Zn₃Mo₂O₉ in P2₁/m, element: O, temperature: 1000, vacancies: 2 by PET-MAD, by classical dynamics → log₁₀ of the oxygen self-diffusion coefficient (or its upper limit) from molecular dynamics with a universal machine-learning potential at 1000 K with 2% of O sites vacant -7.56 cm²/s, log₁₀ σ_O (ionic, 1000 K, 2% of O sites vacant, universal-potential MD, value or upper limit) -2.06 S/cm, Arrhenius activation energy of oxygen diffusivity with 2% of oxygen sites unoccupied from MD simulations using a foundation potential 0.04 eV